DFT results

BEEF-vdW run on Rh3Ni2 (I4/mmm), Pd substituting for Rh (next to 4 Ni and 8 Rh), 1 in 15 finished: electronic density of states near the Fermi level (within about 0.4 eV) = 1.747 states/eV per atom